Formula & Symmetry & System & Theory & N(E) within ~0.2 eV of EF [states/eV per atom] \\
\hline
Sn2Ge5C & Cmm2, no. 35 & +0.8% biaxial strain in the (100) plane & AM05+SOC & 0.139 \\